thermal ALD of Ru on Ru(0001) from Ru(tmm)(CO)3, then HCOOH, doses: 10 Pa for 2 s then 100 Pa for 10 s, with 5 s purges, tmm: trimethylenemethane | a mean-field microkinetic model on rev-vdW-DF2 (worse than guessing on published processes) (remark: this model missed its lab check; the model has no sink for the precursor's carbon, so any that stays limits growth; self-limited growth, with solid C favoured) | net Ru growth per cycle (300 °C): 1.1 atoms/nm²